Task: estimate the r2SCAN result for Au1 Sb3 Zr2 (space group P4̄m2).
Answer: CIELAB lightness L* 72, a* 5, CIELAB b* -2 and CIE 1976 a,b chroma 5

Q: What does r2SCAN give for C1 Ru2 Y1 Zn2 (space group P4/mmm)?
A: The CIELAB lightness L* is 77, the a* is -2, the CIELAB b* is 4 and the CIE 1976 a,b chroma is 5.

Q: What does r2SCAN give for Bi1 Pd4 Sb3 Sr2 (space group P4̄m2)?
A: The CIELAB lightness L* is 76, the a* is 6, the CIELAB b* is 33 and the CIE 1976 a,b chroma is 33.

Q: What does r2SCAN give for Y3Mg3ZnGa2 (space group P-62m)?
A: The CIELAB lightness L* is 84, the a* is -7, the CIELAB b* is 5 and the CIE 1976 a,b chroma is 9.

Task: estimate the r2SCAN result for C2 Nb1 Sc2 (space group C2/c).
Answer: CIELAB lightness L* 67, a* 2, CIELAB b* 2 and CIE 1976 a,b chroma 3

Q: What does r2SCAN give for La3 Pd2 Sn4 (space group C2/m)?
A: The CIELAB lightness L* is 75, the a* is -1, the CIELAB b* is 2 and the CIE 1976 a,b chroma is 2.

Task: estimate the r2SCAN result for Cr1 Hf1 N2 (space group R3̄m).
Answer: CIELAB lightness L* 59, a* -11, CIELAB b* 7 and CIE 1976 a,b chroma 13

Q: What does r2SCAN give for Ca6 Ru1 Sr2 (space group Fm3̄m)?
A: The CIELAB lightness L* is 80, the a* is 1, the CIELAB b* is -1 and the CIE 1976 a,b chroma is 2.